Computed values

TM predicts that tetragonal iron indium gallium selenide (FeInGaSe4) (I-4) (remark: doubtful: it includes the strain energy of another functional's geometry) has a ΔH_mix relative to FeIn2Se4 (I-42m) and FeGa2Se4 (I-42m) of -1.440 meV per atom.